{"compound": "AsOF", "space_group": "#14", "system": "Ge_As, substituted fraction x = 1/8", "method": "r2SCAN", "remark": "doubtful: it includes the strain energy of another functional's geometry", "substitution energy [eV]": 0.6}
{"compound": "LaRu2GeP", "space_group": "#107", "method": "HSE06", "remark": "doubtful: it includes the strain energy of another functional's geometry", "formation energy [eV/atom]": -1.1}
{"compound": "In3GaSe4Te4", "space_group": "#1", "method": "HSE06", "density [g/cm³]": 5.566, "mean distance to the nearest neighbour [Å]": 2.569, "lattice constant a [Å]": 7.375, "lattice constant b [Å]": 7.844, "lattice constant c [Å]": 8.005, "mean distance from Ga to its 4 nearest neighbours [Å]": 2.560}
{"compound": "CaRuO3", "space_group": "P6322", "system": "Y substituting for Ca, 1 in 6", "method": "MS-PBEl", "density of states within about 0.4 eV of the Fermi level [states/eV per atom]": 0.554}
{"compound": "TiMoNi4Si9", "space_group": "#8", "system": "Cu_Ni (site 4 of 4), substituted fraction x = 1/12", "method": "LDA", "remark": "doubtful: it includes the strain energy of another functional's geometry", "substitution energy [eV]": 1.8}
{"compound": "(11-20)-oriented RuNi2Cu surface", "space_group": "#160", "system": "thickness t = 6.4 Å", "method": "GAM", "work function [eV]": 4.2}
{"compound": "Cr3Si-type Mo3Si", "system": "Pt_Si, substituted fraction x = 1/8", "method": "PBEsol", "substitution energy [eV]": 0.9}
{"compound": "Sr3TiAl2O9", "space_group": "P-3m1", "system": "neutral Al vacancy, 45-atom cell", "method": "optB88-vdW", "density of states within about 0.4 eV of the Fermi level [states/eV per atom]": 0.720}
{"compound": "FrKCl2", "space_group": "#166", "method": "r2SCAN", "lattice constant a [Å]": 4.697, "lattice constant c [Å]": 23.77}
{"compound": "(11-20)-oriented Sr2LaRh surface", "space_group": "#160", "system": "thickness t = 10.4 Å", "method": "r2SCAN+SOC", "work function [eV]": 2.5}
{"compound": "CaY4Pt5", "system": "(101) thin film, ~10 Å slab cut parallel to {510} of the cubic parent structure, with Pd occupying the outermost Pt sites", "method": "PBEsol", "mean distance to the nearest neighbour [Å]": 2.823, "height between the outermost atoms [Å]": 8.963, "distance from a replaced site to the nearest atom of the rest of the film [Å]": 2.753}
{"compound": "(0 1 0)-oriented SnGeBi2Se5 surface", "space_group": "#8", "system": "thickness t = 8.7 Å", "method": "rSCAN", "remark": "doubtful: it includes the strain energy of another functional's geometry", "surface energy [J/m2]": 0.2}
{"compound": "Sr8Pd12Cu4SnSb15", "space_group": "Imm2", "method": "r2SCAN", "density of states within about 0.4 eV of the Fermi level [states/eV per atom]": 0.385}
{"compound": "ZrPt2S3Se3", "space_group": "#156", "system": "As_Se (site 2 of 3), substituted fraction x = 1/12", "method": "rVV10", "density of states within about 0.4 eV of the Fermi level [states/eV per atom]": 0.183}
{"compound": "(0 1 0)-oriented Sc2S2Te surface", "space_group": "#71", "system": "thickness t = 12.6 Å", "method": "PBEsol", "computed band gap [eV]": 0.9}
{"compound": "(10-10)-oriented HfV2B6 surface", "space_group": "#191", "system": "thickness t = 13.7 Å", "method": "r2SCAN", "density of states within about 0.2 eV of the Fermi level [states/eV per atom]": 0.358}